DFT results

Calculations on the F_O defect in a-In-Ga-Zn-O with a cation ratio of In:Ga:Zn = 2:2:1 (O site, pre-defect bonds to In of 2.05/2.13/2.16 Å, E_F = E_C, vs. ½F2 and ½O2) with HSE06 (relaxed in HSE06) (remark: a learned potential made the glass; not checked against measurements; one site in one model; includes a lasting rearrangement of the glass) yield an energy of formation for charge state -1 of -0.39 eV.

With r²SCAN, we obtain for CoAl [Pm-3m] (in tension along [100], other stresses relaxed) (remark: run without spin, though a magnetic state lies lower at the highest stress; past the first instability in r2SCAN) a transverse strain ε_[010] under an applied tensile strain of 27.5% of -7.6 %, a transverse strain ε_[010] under an applied tensile strain of 30% of -8.1 %, a transverse strain ε_[010] under an applied tensile strain of 32.5% of -8.6 %, a transverse strain ε_[010] under an applied tensile strain of 35% of -8.9 %, a transverse strain ε_[010] under an applied tensile strain of 37.5% of -9.3 % and a transverse strain ε_[010] under an applied tensile strain of 40% of -9.6 %.

Calculations on Pt on Ge's site in alpha-GeSe [Pnma] with DD-RSH-CAM yield a d_min(Pt–Se), q = 0 of 2.45 Å, a Δr(Pt) from the lattice site, q = 0 of 1.50 Å, a d_min(Pt–Se), q = -2 of 2.46 Å and a Δr(Pt) from the lattice site, q = -2 of 1.13 Å.

With GGA-PBEsol, we obtain for the band of the scissor of BH2 bonded to two Ge (one mode per cell) at the reacting site after the step B2H6(g) → BH3* + BH3(g) (at two bonded surface atoms (bare Ge and bare Ge)) on otherwise H-terminated Si(110) (supercell cross-section 1.3 nm²) (remark: the product may have lower forms) a harmonic frequency ω of 1010 cm⁻¹.